DFT results

With PBEsol on HSE06 geometries, we obtain for Mg substituting for Si paired with F at an interstitial site in 4H-CSi (4H polytype, charge 0, spin 1/2, on the quasi-cubic site of Si, about Cs symmetry, nucleus: C with 4 Si at 1.86 to 1.89 Å, 2.92 Å from the atom with the most spin, mean of 2 alike) a ¹³C Fermi contact term a of 4.03 MHz, an axial component b of the carbon-13 hyperfine tensor (A∥ = a + 2b) of 2.26 MHz and a net unpaired spin inside the atomic Voronoi polyhedron of 0.018 electrons.